First-principles data

| formula | symmetry | case | theory | density [g/cm³] | experiment |
|---|---|---|---|---|---|
| trigonal MgTiO3 (magnesium titanate) | No. 163 | spin-unpolarized | r²SCAN+U | 3.83 | MgTiO3 (R-3): density 3.91 g/cm³ (single crystal, synthetic crystals, specific gravity) |